First-principles data

With r2SCAN with HSE06 band edges, we obtain for a titanium vacancy in BaO5Ti2 (space group Pnma, no. 62) (multiplicity 4, Wyckoff letter c, fractional position 0.15, 0.25, 0.59) (remark: further charges may be stable) a charge-state transition level (−3/−4) referenced to the VBM of 2.64 eV and a charge-state transition level (−3/−4) under the CBM of 1.90 eV.
Calculations on substitutional zirconium on the yttrium site in AlB6O18Sr6Y (space group R-3, no. 148) with r2SCAN with HSE06 band edges yield a charge-state transition level (+1/0) referenced to the VBM of 5.29 eV, a charge-state transition level (+1/0) under the CBM of 1.53 eV, a charge-state transition level (0/−1) referenced to the VBM of 5.97 eV, a charge-state transition level (0/−1) under the CBM of 0.85 eV, a charge-state transition level (−1/−2) referenced to the VBM of 6.17 eV and a charge-state transition level (−1/−2) under the CBM of 0.65 eV.
Calculations on an oxygen vacancy in N8O6P6Sr3 (space group P-3, no. 147) with DD-RSH-CAM yield a charge-state transition level (+2/+1) referenced to the VBM of 1.53 eV, a charge-state transition level (+2/+1) under the CBM of 5.84 eV, a charge-state transition level (+1/0) referenced to the VBM of 2.05 eV and a charge-state transition level (+1/0) under the CBM of 5.32 eV.
With DFT-r2SCAN, we obtain for a chemically disordered alloy of Ti3Si0.5As0.5 (space group P4_2/n, no. 86) an average volume per atom of 16.4 Å3/atom.
With r2SCAN+rVV10 with HSE06 band edges, we obtain for substitutional aluminum on the zinc site in Cd3Se4Zn (space group P-43m, no. 215) (at the allowed chemical potentials that minimize its formation energy) an E_form (EF at midgap) of -0.60 eV.
Calculations on Cl on O's site in AgI3O8 (space group Pnc2) (site 4c at 0.08 0.25 0.41, in equilibrium with the phases into which the crystal would decompose) with r2SCAN with HSE06 band edges yield an E_form (EF at midgap) of 2.12 eV.
With r2SCAN with HSE06 band edges, we obtain for a sodium vacancy in KNaNdO5Ta (space group P4/nmm, no. 129) a number of unpaired electrons per defect of charge +3 of 2, a number of unpaired electrons per defect of charge +2 of 1, a number of unpaired electrons per defect of charge +1 of 0.00, a number of unpaired electrons per defect of charge 0 of 1 and a number of unpaired electrons per defect of charge -1 of 0.00.
Calculations on the (001) Ni3Se4Te2 surface (space group C2/m, no. 12) (Se termination above Te) with DFT-r2SCAN yield a work function of 5.15 eV.
With DFT-r2SCAN, we obtain for majindeite (Mg2Mo3O8) an E above hull of 59 meV per atom, a cohesive energy of 5.68 eV atom⁻¹ and a mass density of 5.21 g/cc.
With r2SCAN with HSE06 band edges, we obtain for an yttrium-on-scandium antisite in O6ScY3 (space group R-3, no. 148) (Wyckoff 3b, (x, y, z) = (0, 0, 0.5)) a charge-state transition level (0/−1) referenced to the VBM of 5.75 eV, a charge-state transition level (0/−1) under the CBM of 0.47 eV, a charge-state transition level (−1/−2) referenced to the VBM of 6.00 eV and a charge-state transition level (−1/−2) under the CBM of 0.21 eV.
With DFT-HSE06, we obtain for a complex of a silicon vacancy and an interstitial oxygen atom in 4H-CSi (remark: v_Si–O_i(-2) can rearrange into a lower defect; v_Si–O_i can rearrange into a lower defect; v_Si can rearrange into a lower defect) a pairing energy for V_Si⁻² + O_i⁰ ⇌ (V_Si-O_i)⁻² (positive if bound) of 2.41 eV.
With DFT-HSE06, we obtain for migration of the P_As–V_As pair in zinc blende AsGa (q = +1) a migration energy (Em) for three-dimensional transport of 2.56 eV and a highest saddle-point energy for solute jumps of 2.56 eV.